Simulation summary

We ran HSE06 on the B–N complex (B_{Si}–N_{O}) in low quartz (silica) (charge +1, spin 1/2, about C1 symmetry, nucleus: O with 1 B at 1.32 Å and 1 Si at 1.65 Å, 2.4 Å from the atom with the most spin) and found that its ¹⁷O principal hyperfine coupling constant (smallest in magnitude) is -6.79 MHz, its ¹⁷O A-tensor eigenvalue of intermediate magnitude is -7.19 MHz, its ¹⁷O HFC principal value Aii (greatest in magnitude) is -12.7 MHz and its core-polarization contribution to the ¹⁷O isotropic hyperfine coupling constant is 1.20 MHz.
We ran RPBE ΔSCF on r2SCAN+rVV10 geometries on an N atom (in N2; bonded to N) of reacted N2O (split into N2 (on Ru) and O (on Ru)) on uncovered (0001) face of ruthenium (coverage 0.99 per nm²) (remark: not checked against measurements; other products may be lower) and found that its core-level N 1s binding-energy shift (relative to N bonded to N and O in gaseous N2O, after adding the adsorbate-free surface's work function) is -8.75 eV.
We ran r2SCAN ΔSCF on an In atom (with a share of the trapped electrons; neighbours O at 2.15, 2.16, 2.23, 2.27 and 2.30 Å; nearest metal In at 2.96 Å; 4.3 Å from the defect) at interstitial H (charge -1; as a hydroxyl; nearest metals In at 2.7 Å, In at 2.8 Å, In at 2.8 Å, Ga at 2.9 Å and Zn at 3.3 Å) in amorphous In-Ga-Zn oxide (In:Ga:Zn = 3:1:2) (remark: not checked against measurements; a learned potential made the glass; it may ionize in a larger cell; metals trap two of the electrons, and in HSE06 such forms are almost never as stable as charge +1; without the cell's charged background, about 0.2 eV higher per unit of positive charge) and found that its core-electron binding energy shift ΔCEBE of In 3d from the In mean in the defect-free film is -0.88 eV.
We ran r2SCAN with semicore states on an O atom (bonded to 1 In and 2 Ga at 1.80 to 2.16 Å) in amorphous multicomponent oxide with In, Ga and Zn cations in a mole ratio of 1:1:2 (defect-free, quenched sample 3) (remark: such values missed their lab check; a learned potential made the glass) and found that its ¹⁷O NMR quadrupolar coupling parameter C_Q is 4.61 MHz.
When the polar Pca2₁ phase of HfO2 with 3.12 cat.% Mn and compensating vacancies on 1.56% of O sites (stress-free, one quasi-random Hf31MnO63 cell, lowest unconstrained path found for polarization reversal in 32 formula units) is calculated with HSE06 on r2SCAN+rVV10 geometries, the computed bandgap (at the transition state) is 3.80 eV.
We ran transition-state theory on r2SCAN+rVV10 on the reaction Ru(dmbd)(CO)3 → Ru(CO)3* + dmbd* (Ru(dmbd)(CO)3 = tricarbonyl(2,3-dimethylbutadiene)ruthenium) at a full inhibitor layer of ethanol (bound by EtOH → C2H5O* + ½ H2; 6.7 per nm²) on TiN(100) (clean surface) (1.78 nm² cell, gas at 10 Pa) (remark: not checked against measurements; from a constrained structure, not a true saddle; with estimated vibrations) and found that its log10 of the prefactor of the reaction from the adsorbed state in s⁻¹ at 250 °C is 11.1 and its log10[k(250 °C)/s⁻¹] for the adsorbed precursor state reacting is -29.9.
We ran PBEsol on r2SCAN+rVV10 geometries on anatase-type TiO2 with S occupying 1 of the O sites in 8 formula units (stress-free, space group P1, the ideal anatase cell's axes a ≤ b) (remark: not checked against measurements; functionals give different space groups) and found that its mean Born effective charge Z*aa of Ti is 6.10 e, its mean titanium dynamical effective charge along the b axis is 6.20 e, its average c-axis Born charge of titanium is 5.68 e, its mean Born effective charge Z*aa of O is -3.22 e, its mean oxygen dynamical effective charge along the b axis is -3.08 e and its average c-axis Born charge of oxygen is -2.92 e.
We ran r2SCAN+rVV10 on an unsupported 6-cation-layer (010) slab cleaved from ferroelectric o-Hf0.5Zr0.5O2 (Pca21) (polar axis c, Hf and Zr in alternate planes, with 2 HF taken up on each face per 27 Å² cell) (remark: not checked against measurements) and found that its cation interlayer distance d_1,2, counted from the surface and averaged over the two sides of the slab is 2.313 angstrom, its cation interlayer distance d_2,3, counted from the surface and averaged over the two sides of the slab is 2.697 angstrom and its cation interlayer distance d_3,4, counted from the surface and averaged over the two sides of the slab is 2.337 angstrom.